- Sn2Ge3C (100) in Imm2, no. 44, d_slab = 3.9 Å: HISS (remark: doubtful: it includes the strain energy of another functional's geometry) surface energy γ 0.6 J/m2
- antifluorite Li2O, Re dopant on a Li site, sublattice concentration 1/32: DFT (PBEsol) total spin moment per cell 4 μB
- Pb4SnSe5 (100) in C2/m, no. 12, d_slab = 18.6 Å: DFT (PBEsol) electron affinity 4.1 eV
- LiAuS2 in C2/m: SCAN calculated band gap Eg 0.4 eV
- ordered WS1.5Te0.5 in P2/m, no. 10, two-dimensional structure, 3L: r²SCAN+D3(BJ)-ATM+SOC conduction-band effective mass 0.55 m₀
- Ti3Cu2O in P4132, no. 213, neutral O self-interstitial, 24-site supercell, all Δμ = 0 relative to the elemental phases: SCAN (remark: doubtful: it includes the strain energy of another functional's geometry) defect formation energy -3.4 eV
- Ni2H in P-3m1, no. 164: MVS net magnetic moment μ 0.4 μB/atom
- Sc2Pt2Ga in Immm, (100) surface, 4.2 Å film: MACE-MPA-0 (machine-learned potential) surface energy γ 1.3 J/m2
- V2WB6 in P6/mmm, no. 191: DFT-LDA (remark: doubtful) average DOS within approximately ±0.2 eV of the Fermi level 0.426 states/eV per atom
- NiNb2S6 in C2/m, neutral S vacancy (next to 2 Nb and 1 Ni), 27-atom cell, from the pure elements: DFT-LDA (remark: doubtful: it includes the strain energy of another functional's geometry) defect formation energy 2.5 eV
- orthorhombic ZnSiN2 in Pna21, Bi substituting for Zn, 1 in 8: HSE06 hybrid DFT substitutional energy 5.9 eV
- RbLuO2 in P63/mmc, neutral O vacancy, 32-atom cell: DD-RSH-CAM calculated width of the largest electronic gap close to EF 3.915 eV, calculated gap between the highest occupied and lowest unoccupied levels 2.589 eV
- Sc2ZnAl in P4/mmm, no. 123, Y dopant on a Sc site, dopant: Y, 25%: r2SCAN meta-GGA average DOS within approximately ±0.4 eV of the Fermi level 0.557 states/eV per atom
- Sn4AsTe2S in P2/m, no. 10, neutral Sn self-interstitial, 32-site supercell, all Δμ = 0 relative to the elemental phases: HSE06 hybrid DFT (remark: doubtful: it includes the strain energy of another functional's geometry) defect formation energy 1.2 eV
- Sc4GeS3 in I4/mmm: vdW-DF-C09 average DOS within approximately ±0.2 eV of the Fermi level 0.381 states/eV per atom
- PdRhSe3 (10-10) in R-3, no. 148, d_slab = 5.5 Å: optB88-vdW E_vac − EF 5.4 eV